Relaxed structures from a DFT study of Re at the coincidence interface of Cu(111) with Ta-terminated WC-type TaN(0001)

They can include metastable forms and reference structures, such as a clean host or a free molecule. Learned potentials proposed many of the starting structures, and made any amorphous part.

A periodic cell (Cu83N27ReTa36), relaxed in r2SCAN with the first 30 atoms held:
147
Lattice="7.5849 4.3791 0 -7.5849 4.3791 0 0 0 25.7241" pbc="T T T"
N 2.486 1.462 21.23
N -0.05 2.927 21.23
N 5.007 2.927 21.23
N -2.579 4.377 21.23
N 2.478 4.377 21.23
N 7.535 4.377 21.23
N -0.042 5.841 21.23
N 5.015 5.841 21.23
N 2.478 7.306 21.23
Ta -0.865 1.463 22.699
Ta -3.431 2.9 22.699
Ta 1.626 2.899 22.699
Ta -5.96 4.403 22.699
Ta -0.904 4.404 22.699
Ta 4.153 4.404 22.699
Ta -3.393 5.842 22.699
Ta 1.664 5.842 22.699
Ta -0.902 7.279 22.699
Cu -1.906 1.466 25.014
Cu 0.795 1.462 24.975
Cu -5.442 3.501 25.014
Cu -0.385 3.5 25.014
Cu 4.672 3.501 25.014
Cu -2.908 3.8 25.014
Cu 2.149 3.8 25.014
Cu -4.434 5.844 25.014
Cu -1.733 5.841 24.975
Cu 0.622 5.845 25.014
Cu 3.324 5.841 24.975
Cu -0.38 8.179 25.014
Cu -0.47 0.801 1.36
Cu -4.208 2.947 1.363
Cu 0.848 2.949 1.362
Cu -1.72 2.951 1.356
Cu 3.336 2.952 1.355
Cu -5.537 5.11 1.368
Cu -0.481 5.111 1.366
Cu 4.574 5.111 1.367
Cu -2.998 5.18 1.363
Cu 2.058 5.18 1.361
Cu -1.68 7.325 1.363
Cu 0.808 7.332 1.357
Cu -2.97 2.242 3.428
Cu 2.088 2.242 3.424
Cu -0.44 2.256 3.424
Cu -6.776 4.437 3.428
Cu -4.238 4.439 3.425
Cu -1.717 4.435 3.426
Cu 0.819 4.441 3.421
Cu 3.338 4.437 3.426
Cu 5.875 4.439 3.42
Cu -2.971 6.635 3.425
Cu -0.44 6.621 3.428
Cu 2.087 6.635 3.424
Cu -1.692 1.546 5.482
Cu 0.835 1.548 5.486
Cu -5.494 3.737 5.487
Cu -2.962 3.735 5.489
Cu -0.432 3.739 5.485
Cu 2.094 3.735 5.484
Cu 4.622 3.739 5.484
Cu -4.225 5.927 5.488
Cu -1.699 5.923 5.481
Cu 0.836 5.926 5.491
Cu 3.359 5.923 5.486
Cu -0.436 8.111 5.488
Cu -0.408 0.834 7.54
Cu -4.223 3.03 7.542
Cu -1.68 3.035 7.547
Cu 0.841 3.038 7.547
Cu -2.951 5.217 7.547
Cu -0.423 5.229 7.549
Cu 4.644 5.231 7.544
Cu -1.699 7.41 7.542
Cu 3.369 3.037 7.551
Cu -5.475 5.226 7.554
Cu 2.114 5.213 7.555
Cu 0.84 7.41 7.561
Cu -0.41 2.289 9.591
Cu -2.953 2.363 9.595
Cu 2.098 2.368 9.615
Cu -6.691 4.517 9.633
Cu -4.197 4.504 9.609
Cu -1.659 4.521 9.615
Cu 0.846 4.521 9.616
Cu 3.433 4.522 9.621
Cu 5.94 4.525 9.594
Cu -2.958 6.669 9.61
Cu -0.454 6.746 9.611
Cu 2.105 6.666 9.607
Cu -1.78 1.633 11.645
Cu -0.346 3.675 11.638
Cu 4.807 3.692 11.643
Cu 0.866 1.616 11.739
Cu -5.364 3.665 11.665
Cu -2.856 3.929 11.747
Cu -4.338 5.961 11.662
Cu -1.681 5.978 11.74
Cu 0.687 6.043 11.656
Cu 3.465 6.061 11.729
Cu -0.312 8.323 11.751
Re 2.223 3.97 11.88
Ta -0.882 1.426 14.012
Ta -3.43 2.902 14.034
Ta 1.609 2.865 14.049
Ta -5.98 4.373 14.017
Ta -0.908 4.389 14.009
Ta 4.131 4.375 13.998
Ta -3.398 5.824 14.011
Ta 1.656 5.808 13.995
Ta -0.899 7.282 14.028
N 2.49 1.438 15.501
N -0.072 2.916 15.5
N 5.001 2.914 15.488
N -2.58 4.371 15.48
N 2.471 4.362 15.481
N 7.528 4.364 15.488
N -0.047 5.829 15.486
N 5.004 5.83 15.486
N 2.476 7.292 15.487
Ta -0.899 1.453 16.911
Ta -3.423 2.911 16.912
Ta 1.632 2.909 16.921
Ta -5.949 4.369 16.912
Ta -0.895 4.372 16.91
Ta 4.162 4.371 16.909
Ta -3.422 5.831 16.91
Ta 1.634 5.831 16.909
Ta -0.895 7.289 16.913
N 2.479 1.453 18.362
N -0.053 2.915 18.361
N 5.005 2.915 18.36
N -2.579 4.375 18.36
N 2.478 4.375 18.359
N 7.534 4.374 18.361
N -0.05 5.834 18.36
N 5.006 5.834 18.359
N 2.477 7.294 18.359
Ta -0.892 1.458 19.806
Ta -3.42 2.918 19.806
Ta 1.637 2.918 19.807
Ta -5.948 4.377 19.806
Ta -0.892 4.377 19.806
Ta 4.165 4.377 19.805
Ta -3.42 5.837 19.806
Ta 1.636 5.837 19.805
Ta -0.891 7.298 19.806

A periodic cell (Cu83N27ReTa36), relaxed in r2SCAN with the first 30 atoms held:
147
Lattice="7.5849 4.3791 0 -7.5849 4.3791 0 0 0 25.7241" pbc="T T T"
N 2.486 1.462 21.23
N -0.05 2.927 21.23
N 5.007 2.927 21.23
N -2.579 4.377 21.23
N 2.478 4.377 21.23
N 7.535 4.377 21.23
N -0.042 5.841 21.23
N 5.015 5.841 21.23
N 2.478 7.306 21.23
Ta -0.865 1.463 22.699
Ta -3.431 2.9 22.699
Ta 1.626 2.899 22.699
Ta -5.96 4.403 22.699
Ta -0.904 4.404 22.699
Ta 4.153 4.404 22.699
Ta -3.393 5.842 22.699
Ta 1.664 5.842 22.699
Ta -0.902 7.279 22.699
Cu -1.906 1.466 25.014
Cu 0.795 1.462 24.975
Cu -5.442 3.501 25.014
Cu -0.385 3.5 25.014
Cu 4.672 3.501 25.014
Cu -2.908 3.8 25.014
Cu 2.149 3.8 25.014
Cu -4.434 5.844 25.014
Cu -1.733 5.841 24.975
Cu 0.622 5.845 25.014
Cu 3.324 5.841 24.975
Cu -0.38 8.179 25.014
Cu -0.478 0.769 1.363
Cu -4.215 2.914 1.361
Cu -1.728 2.921 1.356
Cu 0.84 2.914 1.362
Cu 3.33 2.92 1.356
Cu -5.546 5.079 1.364
Cu -3.007 5.148 1.362
Cu -0.488 5.078 1.363
Cu 2.049 5.149 1.361
Cu 4.568 5.077 1.363
Cu -1.687 7.294 1.362
Cu 0.8 7.299 1.357
Cu -2.984 2.181 3.423
Cu -0.457 2.197 3.423
Cu 2.074 2.183 3.423
Cu -6.789 4.377 3.424
Cu -4.252 4.379 3.419
Cu -1.732 4.378 3.426
Cu 0.804 4.379 3.419
Cu 3.323 4.378 3.424
Cu 5.861 4.378 3.42
Cu -2.984 6.575 3.425
Cu -0.456 6.561 3.425
Cu 2.073 6.576 3.422
Cu -1.715 1.457 5.484
Cu 0.81 1.458 5.481
Cu -2.985 3.643 5.482
Cu -0.455 3.647 5.483
Cu 2.07 3.646 5.486
Cu -5.511 3.651 5.484
Cu 4.6 3.651 5.481
Cu -4.246 5.838 5.482
Cu -1.718 5.837 5.486
Cu 0.815 5.838 5.481
Cu 3.339 5.836 5.482
Cu -0.454 8.027 5.484
Cu -0.443 0.722 7.548
Cu -4.251 2.913 7.545
Cu -1.717 2.916 7.549
Cu 0.806 2.914 7.548
Cu 3.343 2.921 7.548
Cu -5.504 5.114 7.546
Cu -2.981 5.102 7.536
Cu -0.443 5.106 7.535
Cu 2.085 5.1 7.547
Cu 4.611 5.114 7.546
Cu -1.716 7.301 7.535
Cu 0.817 7.294 7.549
Cu -3.003 2.214 9.615
Cu -0.46 2.153 9.616
Cu 2.059 2.213 9.611
Cu -6.73 4.381 9.614
Cu -4.238 4.367 9.598
Cu -1.69 4.387 9.59
Cu 0.823 4.375 9.6
Cu 3.386 4.384 9.617
Cu 5.872 4.374 9.601
Cu -2.972 6.543 9.587
Cu 2.069 6.528 9.617
Cu -0.467 6.574 9.586
Cu -0.415 3.588 11.636
Cu -4.296 5.834 11.614
Cu -0.4 8.066 11.628
Cu -1.869 1.446 11.675
Cu -5.415 3.51 11.689
Cu 4.698 3.517 11.689
Cu -2.899 3.773 11.683
Cu 2.166 3.777 11.684
Cu -1.709 5.833 11.727
Cu 0.67 5.82 11.673
Cu 3.345 5.833 11.745
Re 0.82 1.452 11.945
Ta -0.873 1.459 14.023
Ta -3.435 2.898 14.02
Ta 1.621 2.912 14.026
Ta -5.953 4.399 14.028
Ta -0.91 4.411 14.01
Ta 4.149 4.407 14.021
Ta -3.389 5.843 14.005
Ta 1.666 5.843 14.019
Ta -0.91 7.274 14.007
N 2.483 1.464 15.487
N -0.053 2.927 15.488
N 5.007 2.923 15.481
N -2.578 4.382 15.482
N 2.483 4.388 15.495
N 7.533 4.378 15.487
N -0.049 5.843 15.482
N 5.002 5.842 15.493
N 2.483 7.295 15.495
Ta -0.894 1.463 16.915
Ta -3.419 2.923 16.912
Ta 1.638 2.925 16.916
Ta -5.947 4.38 16.916
Ta -0.892 4.382 16.91
Ta 4.166 4.381 16.912
Ta -3.42 5.842 16.91
Ta 1.636 5.842 16.912
Ta -0.892 7.302 16.91
N 2.481 1.463 18.359
N -0.049 2.924 18.359
N 5.008 2.922 18.359
N -2.577 4.382 18.359
N 2.48 4.383 18.36
N 7.536 4.381 18.359
N -0.049 5.842 18.36
N 5.008 5.842 18.36
N 2.48 7.301 18.36
Ta -0.891 1.462 19.807
Ta -3.418 2.922 19.807
Ta 1.638 2.922 19.807
Ta -5.947 4.381 19.807
Ta -0.891 4.381 19.806
Ta 4.166 4.381 19.807
Ta -3.419 5.841 19.806
Ta 1.637 5.841 19.807
Ta -0.89 7.301 19.806

A periodic cell (Cu83N27ReTa36), relaxed in r2SCAN with the first 30 atoms held:
147
Lattice="7.5849 4.3791 0 -7.5849 4.3791 0 0 0 25.7241" pbc="T T T"
N 2.486 1.462 21.23
N -0.05 2.927 21.23
N 5.007 2.927 21.23
N -2.579 4.377 21.23
N 2.478 4.377 21.23
N 7.535 4.377 21.23
N -0.042 5.841 21.23
N 5.015 5.841 21.23
N 2.478 7.306 21.23
Ta -0.865 1.463 22.699
Ta -3.431 2.9 22.699
Ta 1.626 2.899 22.699
Ta -5.96 4.403 22.699
Ta -0.904 4.404 22.699
Ta 4.153 4.404 22.699
Ta -3.393 5.842 22.699
Ta 1.664 5.842 22.699
Ta -0.902 7.279 22.699
Cu -1.906 1.466 25.014
Cu 0.795 1.462 24.975
Cu -5.442 3.501 25.014
Cu -0.385 3.5 25.014
Cu 4.672 3.501 25.014
Cu -2.908 3.8 25.014
Cu 2.149 3.8 25.014
Cu -4.434 5.844 25.014
Cu -1.733 5.841 24.975
Cu 0.622 5.845 25.014
Cu 3.324 5.841 24.975
Cu -0.38 8.179 25.014
Cu -0.482 0.769 1.365
Cu -4.221 2.914 1.363
Cu -1.735 2.923 1.356
Cu 0.838 2.917 1.363
Cu 3.325 2.92 1.355
Cu -5.551 5.082 1.364
Cu -0.493 5.079 1.364
Cu 4.565 5.081 1.365
Cu -3.009 5.15 1.363
Cu 2.044 5.151 1.363
Cu -1.693 7.296 1.365
Cu 0.798 7.303 1.356
Cu -2.992 2.185 3.427
Cu -0.467 2.204 3.42
Cu 2.064 2.187 3.427
Cu -6.797 4.382 3.429
Cu -4.26 4.383 3.414
Cu -1.739 4.382 3.429
Cu 0.796 4.383 3.426
Cu 3.316 4.376 3.422
Cu 5.852 4.383 3.428
Cu -2.991 6.58 3.427
Cu -0.458 6.567 3.421
Cu 2.066 6.578 3.428
Cu -1.729 1.467 5.49
Cu 0.791 1.47 5.481
Cu 2.062 3.649 5.493
Cu -5.522 3.655 5.48
Cu -2.994 3.652 5.479
Cu -0.468 3.659 5.493
Cu 4.591 3.651 5.491
Cu -4.254 5.844 5.478
Cu -1.719 5.848 5.481
Cu 0.806 5.846 5.492
Cu 3.329 5.833 5.482
Cu -0.461 8.033 5.491
Cu -4.262 2.91 7.532
Cu -5.53 5.128 7.532
Cu -2.977 5.116 7.531
Cu -0.468 0.734 7.55
Cu -1.728 2.926 7.557
Cu 0.786 2.929 7.556
Cu 3.327 2.923 7.557
Cu -0.453 5.124 7.556
Cu 2.068 5.1 7.556
Cu 4.597 5.111 7.551
Cu -1.727 7.309 7.551
Cu 0.802 7.303 7.558
Cu -2.998 2.189 9.617
Cu -0.478 2.163 9.624
Cu 2.031 2.235 9.628
Cu -6.788 4.389 9.618
Re -4.259 4.383 9.624
Cu -1.679 4.39 9.628
Cu 0.799 4.383 9.63
Cu 3.36 4.387 9.624
Cu 5.855 4.383 9.623
Cu 2.043 6.524 9.63
Cu -2.987 6.571 9.618
Cu -0.486 6.599 9.624
Cu 0.785 1.446 11.743
Cu -1.883 1.454 11.694
Cu -5.438 3.48 11.726
Cu -0.362 3.504 11.71
Cu 4.676 3.523 11.696
Cu -2.884 3.808 11.724
Cu 2.141 3.815 11.709
Cu 0.618 5.826 11.708
Cu 3.347 5.839 11.742
Cu -4.449 5.858 11.724
Cu -1.737 5.86 11.743
Cu -0.393 8.167 11.695
Ta -0.862 1.469 14.009
Ta -3.434 2.896 14.02
Ta 1.626 2.9 14.024
Ta -5.961 4.409 14.021
Ta -0.904 4.403 14.024
Ta 4.146 4.402 14.01
Ta -3.388 5.841 14.021
Ta 1.664 5.841 14.024
Ta -0.898 7.273 14.01
N 2.488 1.464 15.489
N -0.051 2.928 15.488
N 5.007 2.924 15.482
N -2.578 4.375 15.489
N 2.477 4.375 15.488
N 7.537 4.38 15.482
N -0.041 5.842 15.488
N 5.011 5.842 15.482
N 2.476 7.306 15.489
Ta -0.891 1.462 16.909
Ta -3.419 2.922 16.912
Ta 1.638 2.923 16.913
Ta -5.946 4.381 16.912
Ta -0.89 4.381 16.913
Ta 4.168 4.38 16.909
Ta -3.419 5.841 16.912
Ta 1.637 5.841 16.913
Ta -0.89 7.302 16.909
N 2.482 1.462 18.36
N -0.048 2.922 18.359
N 5.009 2.923 18.358
N -2.576 4.381 18.359
N 2.481 4.381 18.359
N 7.536 4.381 18.357
N -0.047 5.842 18.359
N 5.01 5.841 18.357
N 2.481 7.301 18.36
Ta -0.891 1.462 19.805
Ta -3.418 2.922 19.806
Ta 1.638 2.922 19.806
Ta -5.946 4.381 19.806
Ta -0.89 4.381 19.806
Ta 4.167 4.381 19.805
Ta -3.419 5.841 19.806
Ta 1.638 5.841 19.806
Ta -0.89 7.302 19.805

A periodic cell (Cu84N27ReTa36), relaxed in r2SCAN with the first 30 atoms held:
148
Lattice="7.5849 4.3791 0 -7.5849 4.3791 0 0 0 25.7241" pbc="T T T"
N 2.486 1.462 21.23
N -0.05 2.927 21.23
N 5.007 2.927 21.23
N -2.579 4.377 21.23
N 2.478 4.377 21.23
N 7.535 4.377 21.23
N -0.042 5.841 21.23
N 5.015 5.841 21.23
N 2.478 7.306 21.23
Ta -0.865 1.463 22.699
Ta -3.431 2.9 22.699
Ta 1.626 2.899 22.699
Ta -5.96 4.403 22.699
Ta -0.904 4.404 22.699
Ta 4.153 4.404 22.699
Ta -3.393 5.842 22.699
Ta 1.664 5.842 22.699
Ta -0.902 7.279 22.699
Cu -1.906 1.466 25.014
Cu 0.795 1.462 24.975
Cu -5.442 3.501 25.014
Cu -0.385 3.5 25.014
Cu 4.672 3.501 25.014
Cu -2.908 3.8 25.014
Cu 2.149 3.8 25.014
Cu -4.434 5.844 25.014
Cu -1.733 5.841 24.975
Cu 0.622 5.845 25.014
Cu 3.324 5.841 24.975
Cu -0.38 8.179 25.014
Cu -0.497 0.787 1.346
Cu -4.232 2.931 1.348
Cu -1.743 2.937 1.341
Cu 0.824 2.932 1.347
Cu 3.311 2.936 1.337
Cu -0.508 5.094 1.346
Cu 4.55 5.093 1.349
Cu -3.028 5.166 1.344
Cu 2.034 5.167 1.348
Cu 0.783 7.316 1.343
Cu -5.568 5.094 1.35
Cu -1.703 7.31 1.351
Cu -3.014 2.213 3.391
Cu -0.488 2.227 3.396
Cu 2.036 2.216 3.395
Cu -6.826 4.407 3.405
Cu -4.292 4.411 3.39
Cu -1.768 4.41 3.39
Cu 0.772 4.415 3.388
Cu 3.295 4.404 3.394
Cu 5.83 4.406 3.396
Cu -3.021 6.606 3.392
Cu -0.485 6.591 3.4
Cu 2.041 6.61 3.401
Cu -1.764 1.497 5.436
Cu 0.758 1.506 5.446
Cu -3.04 3.695 5.427
Cu -0.501 3.702 5.429
Cu 2.027 3.701 5.44
Cu 4.556 3.686 5.449
Cu -4.31 5.888 5.437
Cu -1.772 5.885 5.433
Cu 3.295 5.878 5.432
Cu -5.57 3.7 5.46
Cu 0.771 5.889 5.452
Cu -0.504 8.061 5.462
Cu -1.778 2.977 7.446
Cu -0.502 0.774 7.493
Cu -4.316 2.964 7.472
Cu 0.766 2.992 7.474
Cu 3.27 2.982 7.505
Cu 4.546 5.146 7.481
Cu -5.58 5.179 7.519
Cu -3.071 5.181 7.454
Cu -0.518 5.194 7.469
Cu 2.031 5.176 7.503
Cu -1.783 7.348 7.523
Cu 0.749 7.358 7.552
Cu -1.842 4.486 9.421
Cu -3.047 2.212 9.468
Cu -0.494 2.288 9.46
Cu -4.311 4.382 9.507
Cu 0.703 4.485 9.484
Cu 5.824 4.477 9.542
Cu 2.024 2.279 9.61
Cu 3.266 4.438 9.579
Cu -6.779 4.476 9.622
Cu 1.985 6.582 9.608
Cu -3.093 6.653 9.572
Cu -0.578 6.688 9.627
Cu -0.72 3.962 11.43
Cu -1.565 1.669 11.524
Cu -3.057 3.532 11.484
Cu 0.753 2.263 11.697
Cu 3.357 3.114 11.74
Cu 1.619 4.589 11.748
Cu 3.8 5.547 11.73
Cu -2.302 5.748 11.674
Cu 5.572 3.687 11.819
Cu -7.38 4.311 11.922
Re -4.87 5.208 11.89
Cu -0.009 6.243 11.909
Cu 2.167 7.198 11.9
Ta -0.871 1.443 14.006
Ta -3.428 2.904 13.997
Ta 1.664 2.899 14.032
Ta -0.855 4.388 13.981
Ta -3.409 5.844 14.018
Ta -5.938 4.35 14.082
Ta 4.17 4.376 14.058
Ta 1.647 5.81 14.075
Ta -0.877 7.297 14.077
N 2.496 1.449 15.502
N -0.033 2.913 15.482
N 5.017 2.928 15.517
N -2.566 4.37 15.477
N 2.491 4.365 15.517
N 7.53 4.378 15.524
N -0.038 5.828 15.505
N 5.017 5.839 15.483
N 2.499 7.282 15.517
Ta -0.884 1.46 16.915
Ta -3.406 2.915 16.912
Ta 1.644 2.914 16.924
Ta -5.941 4.374 16.937
Ta -0.885 4.372 16.907
Ta 4.174 4.377 16.928
Ta -3.408 5.833 16.921
Ta 1.646 5.832 16.934
Ta -0.886 7.294 16.934
N 2.487 1.458 18.369
N -0.044 2.918 18.363
N 5.013 2.917 18.372
N -2.569 4.376 18.362
N 2.486 4.375 18.373
N 7.54 4.379 18.372
N -0.044 5.833 18.371
N 5.016 5.839 18.365
N 2.489 7.296 18.371
Ta -0.888 1.46 19.81
Ta -3.415 2.92 19.809
Ta 1.641 2.919 19.811
Ta -5.944 4.379 19.814
Ta -0.888 4.378 19.808
Ta 4.17 4.379 19.812
Ta -3.416 5.838 19.81
Ta 1.64 5.838 19.814
Ta -0.887 7.298 19.814

A periodic cell (Cu84N27ReTa36), relaxed in r2SCAN with the first 30 atoms held:
148
Lattice="7.5849 4.3791 0 -7.5849 4.3791 0 0 0 25.7241" pbc="T T T"
N 2.486 1.462 21.23
N -0.05 2.927 21.23
N 5.007 2.927 21.23
N -2.579 4.377 21.23
N 2.478 4.377 21.23
N 7.535 4.377 21.23
N -0.042 5.841 21.23
N 5.015 5.841 21.23
N 2.478 7.306 21.23
Ta -0.865 1.463 22.699
Ta -3.431 2.9 22.699
Ta 1.626 2.899 22.699
Ta -5.96 4.403 22.699
Ta -0.904 4.404 22.699
Ta 4.153 4.404 22.699
Ta -3.393 5.842 22.699
Ta 1.664 5.842 22.699
Ta -0.902 7.279 22.699
Cu -1.906 1.466 25.014
Cu 0.795 1.462 24.975
Cu -5.442 3.501 25.014
Cu -0.385 3.5 25.014
Cu 4.672 3.501 25.014
Cu -2.908 3.8 25.014
Cu 2.149 3.8 25.014
Cu -4.434 5.844 25.014
Cu -1.733 5.841 24.975
Cu 0.622 5.845 25.014
Cu 3.324 5.841 24.975
Cu -0.38 8.179 25.014
Cu -0.481 0.765 1.349
Cu -4.215 2.909 1.347
Cu -1.728 2.917 1.341
Cu 0.841 2.912 1.347
Cu 3.326 2.918 1.339
Cu -5.548 5.071 1.348
Cu -3.01 5.145 1.348
Cu -0.493 5.074 1.348
Cu 2.049 5.147 1.349
Cu 4.567 5.073 1.349
Cu -1.688 7.288 1.349
Cu 0.798 7.296 1.344
Cu -2.983 2.175 3.395
Cu -0.456 2.189 3.394
Cu 2.071 2.173 3.39
Cu -6.794 4.368 3.402
Cu -4.258 4.37 3.395
Cu -1.738 4.37 3.397
Cu 0.803 4.376 3.389
Cu 3.326 4.37 3.397
Cu 5.861 4.367 3.396
Cu -2.991 6.566 3.394
Cu -0.458 6.552 3.401
Cu 2.072 6.57 3.399
Cu -1.716 1.444 5.438
Cu 0.806 1.446 5.443
Cu -2.994 3.638 5.444
Cu -0.457 3.643 5.433
Cu 2.072 3.636 5.429
Cu 4.602 3.629 5.446
Cu -4.26 5.826 5.445
Cu -1.729 5.826 5.443
Cu 0.812 5.833 5.448
Cu 3.34 5.828 5.438
Cu -5.523 3.641 5.457
Cu -0.46 8.008 5.458
Cu -0.44 0.703 7.492
Cu -4.264 2.897 7.49
Cu -1.717 2.908 7.462
Cu 0.825 2.909 7.47
Cu 3.338 2.901 7.497
Cu -5.519 5.097 7.52
Cu -3.005 5.104 7.489
Cu -0.455 5.111 7.478
Cu 2.086 5.085 7.476
Cu 4.608 5.078 7.477
Cu -1.72 7.275 7.519
Cu 0.81 7.282 7.536
Cu -2.981 2.142 9.465
Cu -0.407 2.188 9.465
Cu -4.251 4.305 9.544
Cu -1.746 4.395 9.467
Cu 0.786 4.359 9.494
Cu 5.904 4.394 9.537
Cu 2.108 2.181 9.579
Cu 3.343 4.333 9.556
Cu -6.708 4.35 9.618
Cu 2.051 6.449 9.571
Cu -3.005 6.574 9.593
Cu -0.491 6.591 9.605
Cu -1.489 1.585 11.513
Cu -2.953 3.453 11.501
Cu -0.595 3.824 11.5
Cu 0.905 2.122 11.694
Cu 1.672 4.582 11.742
Cu 3.894 5.434 11.664
Cu -2.29 5.623 11.711
Cu 3.333 3.009 11.754
Cu 5.553 3.575 11.784
Cu -4.753 5.18 11.753
Cu -7.414 4.282 11.896
Cu -0.05 6.182 11.902
Re 2.246 7.229 11.994
Ta -0.877 1.47 14.015
Ta -3.438 2.913 13.991
Ta 1.641 2.921 14.039
Ta -0.897 4.398 13.999
Ta 4.167 4.384 14.04
Ta -3.423 5.863 14.034
Ta -5.95 4.387 14.057
Ta 1.627 5.825 14.068
Ta -0.881 7.315 14.065
N 2.488 1.474 15.511
N -0.048 2.928 15.487
N 5.01 2.93 15.5
N -2.578 4.388 15.487
N 2.491 4.373 15.518
N 7.532 4.389 15.515
N -0.057 5.845 15.515
N 5.009 5.843 15.493
N 2.481 7.304 15.504
Ta -0.892 1.468 16.916
Ta -3.417 2.925 16.915
Ta 1.639 2.925 16.923
Ta -5.946 4.386 16.932
Ta -0.894 4.383 16.913
Ta 4.169 4.385 16.923
Ta -3.417 5.843 16.92
Ta 1.638 5.842 16.935
Ta -0.891 7.304 16.93
N 2.482 1.465 18.37
N -0.049 2.925 18.366
N 5.008 2.924 18.37
N -2.575 4.382 18.364
N 2.482 4.382 18.371
N 7.536 4.385 18.371
N -0.049 5.841 18.37
N 5.01 5.845 18.366
N 2.483 7.303 18.369
Ta -0.891 1.464 19.81
Ta -3.418 2.923 19.809
Ta 1.638 2.923 19.811
Ta -5.946 4.382 19.812
Ta -0.89 4.381 19.809
Ta 4.167 4.382 19.811
Ta -3.419 5.842 19.81
Ta 1.638 5.842 19.812
Ta -0.89 7.302 19.812

A periodic cell (Cu83N27ReTa36), relaxed in r2SCAN with the first 30 atoms held:
147
Lattice="7.5849 4.3791 0 -7.5849 4.3791 0 0 0 25.7241" pbc="T T T"
N 2.486 1.462 21.23
N -0.05 2.927 21.23
N 5.007 2.927 21.23
N -2.579 4.377 21.23
N 2.478 4.377 21.23
N 7.535 4.377 21.23
N -0.042 5.841 21.23
N 5.015 5.841 21.23
N 2.478 7.306 21.23
Ta -0.865 1.463 22.699
Ta -3.431 2.9 22.699
Ta 1.626 2.899 22.699
Ta -5.96 4.403 22.699
Ta -0.904 4.404 22.699
Ta 4.153 4.404 22.699
Ta -3.393 5.842 22.699
Ta 1.664 5.842 22.699
Ta -0.902 7.279 22.699
Cu -1.906 1.466 25.014
Cu 0.795 1.462 24.975
Cu -5.442 3.501 25.014
Cu -0.385 3.5 25.014
Cu 4.672 3.501 25.014
Cu -2.908 3.8 25.014
Cu 2.149 3.8 25.014
Cu -4.434 5.844 25.014
Cu -1.733 5.841 24.975
Cu 0.622 5.845 25.014
Cu 3.324 5.841 24.975
Cu -0.38 8.179 25.014
Cu -0.489 0.754 1.363
Cu -4.227 2.899 1.362
Cu -1.739 2.904 1.357
Cu 0.827 2.899 1.363
Cu 3.318 2.907 1.356
Cu -5.558 5.061 1.362
Cu -3.021 5.134 1.363
Cu -0.5 5.063 1.362
Cu 2.037 5.13 1.363
Cu 4.555 5.064 1.362
Cu -1.7 7.276 1.363
Cu 0.787 7.284 1.357
Cu -3.006 2.153 3.428
Cu -0.479 2.167 3.426
Cu 2.051 2.153 3.417
Cu -6.811 4.346 3.426
Cu -4.275 4.348 3.421
Cu -1.758 4.35 3.421
Cu 3.304 4.349 3.426
Cu 0.78 4.351 3.421
Cu 5.842 4.352 3.414
Cu -3.006 6.547 3.426
Cu -0.478 6.531 3.429
Cu 2.051 6.542 3.419
Cu -1.743 1.417 5.486
Cu 0.779 1.415 5.479
Cu -5.543 3.598 5.479
Cu -3.018 3.604 5.49
Cu -0.494 3.613 5.479
Cu 2.042 3.603 5.477
Cu 4.579 3.613 5.479
Cu -4.275 5.794 5.476
Cu -1.754 5.797 5.489
Cu 0.783 5.792 5.486
Cu 3.308 5.791 5.489
Cu -0.484 7.984 5.49
Cu 0.749 2.868 7.53
Cu 3.317 2.865 7.528
Cu -5.544 5.04 7.526
Cu -0.494 5.061 7.544
Cu 4.575 5.061 7.548
Cu -0.49 0.661 7.552
Cu -4.294 2.851 7.554
Cu -1.764 2.862 7.552
Cu -3.018 5.04 7.552
Cu 2.041 5.038 7.551
Cu -1.755 7.242 7.553
Cu 0.774 7.226 7.552
Cu -3.048 2.138 9.621
Cu -0.536 2.079 9.623
Re 2.016 2.137 9.618
Cu -6.795 4.284 9.608
Cu -4.289 4.282 9.628
Cu -1.724 4.31 9.611
Cu 0.737 4.331 9.622
Cu 3.345 4.324 9.616
Cu 5.809 4.303 9.626
Cu -3.018 6.452 9.627
Cu -0.523 6.518 9.622
Cu 2.014 6.454 9.627
Cu -1.944 1.355 11.721
Cu 0.741 1.377 11.748
Cu -5.506 3.407 11.72
Cu -0.432 3.427 11.718
Cu 4.598 3.411 11.718
Cu -2.942 3.7 11.662
Cu 2.096 3.724 11.679
Cu 0.569 5.749 11.722
Cu -1.784 5.759 11.748
Cu 3.289 5.764 11.742
Cu -0.441 8.092 11.662
Cu -4.489 5.692 11.765
Ta -0.868 1.479 14.031
Ta -3.431 2.911 14.012
Ta 1.63 2.9 14.006
Ta -5.944 4.42 14.024
Ta -0.895 4.414 14.019
Ta 4.166 4.419 14.021
Ta -3.386 5.855 14.046
Ta 1.664 5.854 14.019
Ta -0.901 7.285 14.008
N 2.493 1.47 15.494
N -0.045 2.936 15.485
N 5.013 2.939 15.491
N -2.575 4.386 15.493
N 2.481 4.386 15.483
N 7.538 4.387 15.486
N -0.038 5.851 15.486
N 5.016 5.852 15.491
N 2.481 7.317 15.488
Ta -0.887 1.469 16.914
Ta -3.415 2.929 16.912
Ta 1.642 2.93 16.91
Ta -5.944 4.388 16.914
Ta -0.887 4.388 16.912
Ta 4.169 4.389 16.913
Ta -3.415 5.849 16.918
Ta 1.641 5.849 16.91
Ta -0.886 7.31 16.91
N 2.483 1.468 18.36
N -0.044 2.927 18.359
N 5.012 2.928 18.36
N -2.573 4.385 18.36
N 2.482 4.386 18.358
N 7.539 4.386 18.36
N -0.045 5.847 18.358
N 5.011 5.847 18.36
N 2.483 7.306 18.359
Ta -0.889 1.465 19.807
Ta -3.417 2.924 19.807
Ta 1.639 2.925 19.806
Ta -5.945 4.384 19.807
Ta -0.888 4.383 19.806
Ta 4.168 4.384 19.807
Ta -3.418 5.844 19.808
Ta 1.639 5.844 19.806
Ta -0.888 7.304 19.806
